First-principles data

With r2SCAN+rVV10, we obtain for Cu2MgTiTe4 in P-42m a calculated density of 5.16 g/cm3, an energy relative to the most stable decomposition products of 159 meV/atom and an atomization energy per atom of 3.59 eV atom⁻¹. Calculations on Sc5O3N3 in Cmcm with r²SCAN yield a calculated density of 4.21 g/cm3, an energy relative to the most stable decomposition products of 86 meV/atom and an atomization energy per atom of 6.77 eV atom⁻¹. Calculations on SrCa3Se4 in P63mc with r2SCAN+rVV10 yield a calculated density of 4.02 g/cm3, an energy relative to the most stable decomposition products of 31 meV/atom and an atomization energy per atom of 4.74 eV atom⁻¹. With r²SCAN, we obtain for Ni3Sb in Pm-3m a calculated density of 9.83 g/cm3, an energy relative to the most stable decomposition products of 41 meV/atom, an atomization energy per atom of 4.21 eV atom⁻¹ and a DOS at E_F of 1.04 per eV per atom. Calculations on Na2BeSiSe4 in C2 with r²SCAN yield a calculated density of 3.55 g/cm3, an energy relative to the most stable decomposition products of 26 meV/atom and an atomization energy per atom of 3.56 eV atom⁻¹. Calculations on K6PdAs2 in R-3m with r2SCAN+rVV10 yield a calculated density of 2.89 g/cm3, an energy relative to the most stable decomposition products of 6 meV/atom and an atomization energy per atom of 2.21 eV atom⁻¹. With r²SCAN, we obtain for Hf3In2C2 in R-3m a calculated density of 10.89 g/cm3, an energy relative to the most stable decomposition products of 54 meV/atom, an atomization energy per atom of 6.34 eV atom⁻¹ and a DOS at E_F of 0.43 per eV per atom. With GGA-PBEsol, we obtain for Ta3SiB4 in Pmmm a calculated density of 12.16 g/cm3, an energy relative to the most stable decomposition products of 147 meV/atom and a DOS at E_F of 0.40 per eV per atom. With r²SCAN, we obtain for KCu4TeS2 in P4/mmm a calculated density of 5.33 g/cm3, an energy relative to the most stable decomposition products of -11 meV/atom, an atomization energy per atom of 3.56 eV atom⁻¹ and a DOS at E_F of 0.17 per eV per atom. In the lab, BeTe (F-43m) shows a density of 5.09 g/cm³ (zincblende, calculated density) and a cohesive energy of 661 kJ/mol (heats of formation). Calculations on beryllium telluride in F-43m with r²SCAN yield a calculated density of 5.01 g/cm3, an energy relative to the most stable decomposition products of -465 meV/atom and an atomization energy per atom of 3.50 eV atom⁻¹. Calculations on Hf2VCrSi2 in P-4m2 with r²SCAN yield a calculated density of 8.99 g/cm3, an energy relative to the most stable decomposition products of 13 meV/atom, an atomization energy per atom of 5.71 eV atom⁻¹ and a DOS at E_F of 0.48 per eV per atom. With r²SCAN, we obtain for BaNb2O4 in P63/mmc a calculated density of 6.39 g/cm3, an energy relative to the most stable decomposition products of 105 meV/atom and an atomization energy per atom of 6.54 eV atom⁻¹. With r²SCAN, we obtain for BePtBr6 in P1 a calculated density of 4.71 g/cm3 and an atomization energy per atom of 2.81 eV atom⁻¹. Calculations on Hf4CdB6Bi in P3m1 with GGA-PBEsol yield a calculated density of 11.50 g/cm3, an energy relative to the most stable decomposition products of 57 meV/atom and a DOS at E_F of 0.37 per eV per atom. With r²SCAN, we obtain for MgPt3B2 in P6222 a calculated density of 13.43 g/cm3, an energy relative to the most stable decomposition products of 85 meV/atom, an atomization energy per atom of 5.61 eV atom⁻¹ and a DOS at E_F of 0.13 per eV per atom. Calculations on SnSiF6 in R-3 with r2SCAN+rVV10 yield a calculated density of 4.19 g/cm3, an energy relative to the most stable decomposition products of 37 meV/atom and an atomization energy per atom of 4.75 eV atom⁻¹.